crystal; symmetry; functional; remark; energy to give off solid I [eV per I atom]
Ca3InGeI5; P3m1; optB86b-vdW; the crystal is unstable; 0.75
Rb5Sn2I3; C2; r2SCAN+rVV10; the crystal is unstable; 3.29
ThZr2I6; P63/mcm; r2SCAN+rVV10; the crystal is unstable; 1.41
CsMgI3 (cesium magnesium triiodide); I4/mcm; rev-vdW-DF2; the crystal is unstable; 1.52
Cs2Ba4I9; P-1; r2SCAN+rVV10; the crystal is unstable; 3.12